First-principles data

crystal	space group	system	theory	remark	surface energy γ [J m⁻²]
HoCoSi2	Cmcm	(101) surface, no spin	DFT (r2SCAN)	-	1.7
ternary skutterudite Ge3Ir2Se3	R-3	(10-11) surface plane	r2SCAN+rVV10	may be polar	1.2
tetragonal ZnCuAgGeTe4	I-4	(101) surface plane	r2SCAN+rVV10	-	0.5
filled β-Mn-type Re2Mo3C	-	(111) surface plane	DFT (r2SCAN)	-	3.1
La7Nb3W4O30	P-1	(001) surface	DFT (r2SCAN)	-	0.5
orthorhombic CdCu2SiSe4	Pmn2_1	(010) surface plane	DFT (r2SCAN)	-	0.2
CaGdPt4	F-43m	(110) surface	DFT (r2SCAN)	-	1.5
tetragonal Cd2SiS4	I-42m	(001) surface plane	DFT (r2SCAN)	-	0.5